Simulation summary

1. fluorinated monoclinic ZrO2(-111) surface at a F coverage of 18.0 nm⁻², reaction Zr* + 4 F* + 3 SiH4(g) → Zr vacancy + ZrH3F(g) + 3 SiH3F(g) at a top Zr atom (originally bonded to already come out onto the surface, 6.4 Å from its site, and has 6 F), 1.33 nm² cell of a rebuilt version of the surface: rev-vdW-DF2//r2SCAN+rVV10 (remark: r2SCAN+rVV10 missed its lab check on which materials etch; the surface has many rebuilt forms, and lower ones may exist; the surface is metastable, as it has a lower form) overall reaction energy, normalised to the number of atoms removed 5.71 eV
2. nitrided SiO2 on Si0.75Ge0.25(110) strained to Si, N atom (bonded to 1 H at 1.01 Å and 2 Si at 1.69 to 1.71 Å; 0.3 Å into the amorphous SiO2 from the interface) in a stack: HSE (remark: one small model of the interface) q_IAO(N) in the ground state -1.04 e
3. amorphous indium zinc oxide with an atomic In:Zn ratio of 1:1, In atom (neighbours O at 2.10, 2.12, 2.13 and 2.14 Å; nearest metal Zn at 3.22 Å; 2.0 Å from the defect) with the most spin in its sphere at an O vacancy (charge +1; the missing O was bonded to 2 In and 2 Zn; nearest metals Zn at 1.9 Å, In at 2.0 Å, In at 2.1 Å, Zn at 2.3 Å and Zn at 3.1 Å): r²SCAN (remark: not checked against measurements; a learned potential made the glass; it may ionize in a larger cell; this method's Ga and In couplings were 30 to 70% too small in two measured radicals; the isotropic part lacks core polarization; this form is never the stable one in HSE06) isotropic ¹¹⁵In HFCC 1113 MHz, ¹¹⁵In hyperfine coupling tensor principal component (smallest in magnitude) 1075 MHz, middle eigenvalue of the In-115 hyperfine matrix (ordered by magnitude) 1078 MHz, ¹¹⁵In HFCC (largest-magnitude principal component) 1186 MHz
4. 2×2 Ga adatom structure of clean GaN(0001), reaction GeH4(g) → GeH3* + H* (dissociative adsorption; GeH3 goes to the Ga rest atom and H to the Ga adatom) at an adatom and the nearest rest atom (bare Ga and bare Ga), 1.05 nm² surface cell: HSE06-D3(BJ)//r2SCAN+rVV10 (remark: not checked against measurements) ΔE_ads before reaction (negative if bound) -0.67 eV, reaction energy relative to the separated reactants -1.88 eV
5. isolated neutral Ag–Tl atom pair, head-on impact, CM-frame energies, lowest electronic state obtained: scalar-relativistic r2SCAN (remark: not checked against measurements; lacks spin-orbit coupling, which matters here) apsis of the collision at 1 eV 2.079 Å, apsis of the collision at 3 eV 1.972 Å, apsis of the collision at 10 eV 1.779 Å, apsis of the collision at 30 eV 1.552 Å, apsis of the collision at 100 eV 1.274 Å
6. elementary step SiHI* + * → SiH* + I* on CoSi2(111) with Si termination: harmonic transition-state theory on RPBE//rev-vdW-DF2 log10 kf(200 °C) in s⁻¹ 7.1, log10 kf(300 °C) in s⁻¹ 8.1, log10 kf(400 °C) in s⁻¹ 8.8, log10(k_rev/s⁻¹) at 300 °C, per site at unit coverages 5.2
7. beta-Si3N4 [P63/m, #176], As substituting for N (AsN), charge +1, spin 1/2, on the N site with 3 Si at a mean 1.73 Å, about C3h symmetry, nucleus: N with 3 Si at 1.73 Å, 5.77 Å from the atom with the most spin, mean of 2 alike: r2SCAN on HSE06 geometries (remark: this charge is never the stable one) CQ(¹⁴N) -2.20 MHz, spin-up minus spin-down electron count in the atom's Voronoi cell 0.007 electrons
8. amorphous Al2O3 with 7.2 OH per 100 Å² of surface, reaction O-H* + Mo(PhEt)2 → O-Mo(PhEt)(PhEt·H)* (Mo(PhEt)2 = bis(ethylbenzene)molybdenum) at a full inhibitor layer of (dimethylamino)trimethylsilane (bound by SiMe3(NMe2) + H* → SiC3H9* + C2H7N; 2.7 per nm²), less one molecule per cell,, 1.11 nm² supercell: HSE06-D3(BJ)//r2SCAN+rVV10 (remark: not checked against measurements; crowded by its periodic images; one patch of a glass that a learned potential made; the slab has a lower form) activation barrier from the adsorbed state 1.98 eV
9. freestanding anatase (I41/amd) TiO2 (112) slab with 6 cation layers, H2O uptake: 1 per 29 Å² per face: HSE06 on r2SCAN+rVV10 geometries (remark: not checked against measurements; sensitive to the arrangement of H) absolute value of the vacuum-level discontinuity across the film 0.00 eV, ionization potential change ΔI compared with the bare slab (bulk valence band top to vacuum level, both faces averaged) -0.85 eV
10. gaseous Rh(hfac)(C2H4), name: (ethylene)(hexafluoroacetylacetonato)rhodium: ωB97M-V//ωB97X-D3(BJ) ΔE for cation relaxation from the neutral equilibrium structure -0.22 eV, anion energy change on optimisation from the neutral molecule's geometry -0.51 eV
11. gaseous SbClBr2, name: dibromochloroantimony: ωB97X-D3(BJ) E_ZPE 0.077 eV
12. diamond cubic Si [Fd-3m, #227], Al–Al defect pair (AlSi–AlSi), charge -1, spin 1/2, about D3d symmetry, nucleus: Si with 4 Si at 2.34 to 2.36 Å, 3.89 Å from the atom with the most spin, mean of 12 alike: HSE (remark: the isotropic part lacks core polarization) ²⁹Si isotropic hf coupling (Axx + Ayy + Azz)/3 1.27 MHz, anisotropic part b of the silicon-29 hyperfine interaction (where A∥ = a + 2b) 0.12 MHz
13. rhombohedral Sb2Te3 [R-3m, #166], Ta interstitial (Ta_i), growth conditions chosen to minimise the dopant's formation energy, Ta chemical potential -0.84 eV referenced to the element: r2SCAN+rVV10 with HSE06 band edges (remark: an unsure finite-size correction; a lower state may be missing; not checked against measurements) formation energy at the VBM for charge state +3 2.08 eV, formation energy at the VBM for charge state +2 2.28 eV, formation energy at the VBM for charge state +1 2.56 eV, formation energy at the VBM for charge state 0 2.85 eV, formation energy at the VBM for charge state -1 3.23 eV, formation energy (EF = Eg/2) 2.71 eV
14. reaction Ti(C2H5)CpCl2* + H* → TiCpCl2* + C2H6* on Al-terminated Al3Ti(110): RPBE//rev-vdW-DF2 (remark: this method puts whole depositions too far uphill; a bond is so stretched that an adsorbate may be little more than its pieces) reaction energy for separately adsorbed reactants and products -1.86 eV
15. amorphous multicomponent oxide with In, Ga and Zn cations in a mole ratio of 5:1:3, Zn atom (bonded to 5 O; 3.82 Å from the defect) at an O vacancy (charge +2; the missing O was bonded to 3 In and 1 Ga; nearest metals In at 2.3 Å, In at 2.3 Å, Ga at 2.5 Å, In at 2.6 Å and In at 3.4 Å): r²SCAN (remark: not checked against measurements; a learned potential made the glass; without the cell's charged background, about 0.2 eV higher per unit of positive charge; with the core hole its sign may differ) initial-state zinc 1s core-electron binding energy minus its mean value in the film without defects -0.05 eV, initial-state ΔBE(Zn 1s) vs. the same atom without the defect 0.08 eV
16. cluster of 6 aluminum atoms on a (0001)-oriented 4H-SiC substrate passivated with one H per uppermost Si atom, no chemical reaction with the support: rev-vdW-DF2 (remark: the same calculation in r2SCAN+rVV10 missed its lab check; a larger cell may hold a lower, longer shape) energy of the heaped or upright form less the flat-lying form -0.80 eV